Calculated properties

r²SCAN run on Dy4P3 (R-3m), (0001) surface finished: E_surf = 0.98 J/m^2
HSE run on CuCd2GaS4 (Cm, #8) finished: volume per atom = 23.0 Å³ per atom
r2SCAN+U, at 300 K with vibrations run on YCu3Cr4O12 (Im-3, #204) finished: finite-temperature volume V at room temperature (r²SCAN+U, vibrations included) = 9.66 Å³ per atom
r²SCAN run on copper cobalt tin sulphide (Cu2CoSnS4) (I-42m, #121) finished: ΔHf = -0.47 eV atom⁻¹
r²SCAN run on Tm2Ni2Sn (P4/mbm, #127) finished: spin polarization of the current (negative for minority spin) = 0.00 %, min. plasma freq. over all directions = 3.39 eV, maximum directional plasma frequency ωp,max = 5.57 eV, ρ × λ = 14.6 10⁻¹⁶ Ω m², best-axis resistivity scaling figure of merit ρ0 × λ = 9.5 10⁻¹⁶ Ω m², resistivity × electron MFP, worst axis = 19.7 10⁻¹⁶ Ω m²
r2SCAN+rVV10 run on La4Co(213) surface (I41/amd, #141), NSP calculation finished: E_surf = 0.87 J/m^2
r²SCAN run on Y3GaO (Pnma, #62) finished: maximum on-site magnetic moment = 0.20 μB, saturation magnetic polarisation Js = 0.22 T, Fermi-level spin polarization magnitude = 66 %
r²SCAN run on promethium sesquisulfide (Pm2S3) (R-3c, #167) finished: theoretical density = 4.63 g/cm³, energy above the lowest-energy combination of other phases = 57 meV per atom
r²SCAN run on La3O3S (R-3, #148) finished: net spin moment = 0.00 μ_B/atom
r2SCAN+rVV10 run on hexagonal zinc telluride (P63mc, #186) finished: min. optical phonon freq. (Γ point) = 41 cm^-1, highest Γ-point phonon frequency including LO–TO splitting = 209 cm^-1
HSE06, intrinsic part, bands filled at 300 K run on Ge2Po (Cmcm, #63) finished: HSE06 SHC = 166 ħ/e S/cm, σSH (HSE06, spin ∥ spin current) = 152 ħ/e S/cm
optB86b-vdW run on SrCu (P63/mmc, #194) finished: ΔHf = -0.12 eV atom⁻¹
r²SCAN run on Pt5Te4 (P21/c) finished: width of the hyperbolic energy window = 0.00 eV, C* = 7.8, CIELAB lightness = 80, a* value = -1, b* component in CIE L*a*b* color space = 8, minimum plasma energy over polarizations = 2.82 eV
r²SCAN run on AuGa (Pnma, #62) finished: ΔHf = -0.21 eV atom⁻¹
a learned potential, quasi-harmonic to first order, on a structure that the potential relaxed and DFT didn't run on Ba2MgIrO6 (Fm-3m, #225) finished: average linear thermal expansion coefficient at room temperature (machine-learning potential) = 10.3 ppm/°C, average coefficient of linear thermal expansion between 300 and 1000 K from a machine-learned interatomic potential = 11.7 ppm/°C, thermodynamic Grüneisen parameter at room temperature computed with a machine-learned interatomic potential = 1.63, thermal pressure coefficient at room temperature from a machine-learning potential = 4.15 MPa/K, MLIP-predicted coefficient of thermal expansion αa at room temperature = 10.3 ppm/°C, b-axis CTE at room temperature (ML potential) = 10.3 ppm/°C
r2SCAN+rVV10 run on sodium monosilicide (NaSi) (C2/c, #15) finished: theoretical density = 1.82 g/cm³, energy above the lowest-energy combination of other phases = -62 meV per atom, energy of cohesion = 3.04 eV atom⁻¹